Computed values

With PBEsol+D3, we obtain for AlB3N3P (space group Pmm2, No. 25) (4.5 GPa) an electron effective mass m* of 0.33 m₀. Calculations on Al4PAs3 (space group Cm, No. 8) with DFT-PBE (remark: doubtful) yield an electron effective mass m* of 0.32 m₀. With r2SCAN+D3(BJ), we obtain for Hf2ZrTiO8 (space group I-4) (+2.4% biaxial strain in the (100) plane, other dimensions held) (remark: doubtful) an electron effective mass m* of 2.90 m₀. Calculations on seifertite (SiO2) (space group Pbcn) with PBE+D3 yield an electron effective mass m* of 0.38 m₀. In the lab, SiO2 (amorphous) shows an electron mass of 0.5 m_e (film, tunnelling effective mass, thermally grown thin oxide, Fowler-Nordheim tunnelling). With GLLB-SC, we obtain for InAl5Sb6 (space group P31m, No. 157) ((10-10) in-plane biaxial strain of -2.4%) (remark: doubtful) an electron effective mass m* of 0.16 m₀. With DFT (LDA), we obtain for Pb2InVO6 (space group Pmm2, No. 25) (remark: doubtful) an electron effective mass m* of 1.29 m₀. With DFT-PBEsol, we obtain for CdPbTe2 (space group P-4m2, No. 115) (keeping the CdHgTe2 lattice) (remark: doubtful: the gap is so narrow that the bands may be inverted) an electron effective mass m* of 0.23 m₀. With DFT-PBE, we obtain for a sheet of WSe2 (on the lattice of WS2) an electron effective mass m* of 0.49 m₀.